Simulation summary

PBEsol run on IrNiCu2Al4 (Cmm2), neutral Ir on the Cu site, 32-atom cell, from the pure elements finished: formation energy E_f = -1.3 eV
SOGGA run on Ti2Cl3I3 (Amm2), Pb substituting for Ti, 1 in 8 (remark: doubtful: the moment doesn't fit the electron count, so bands are partly filled on this k-mesh) finished: theoretical maximum bandgap in the neighbourhood of the Fermi energy = 0.605 eV, theoretical HOMO-LUMO energy gap ΔEHL = 0.000 eV
r2SCAN run on NiCu3 (I4/mmm), (100) surface, 8.9 Å film finished: surface energy γ = 2.0 J m-2
PBEsol run on Pd8Si2S (C2/m), (110) surface, 3.8 Å film finished: work function φ = 4.6 eV